Compound, Space group, System, Functional, Electronic density of states near the Fermi level (within about 0.2 eV) [states/eV per atom]
hexagonal Lu (0001) surface, "P6₃/mmc, #194", t_film = 16.4 Å, DFT (PBE), 2.174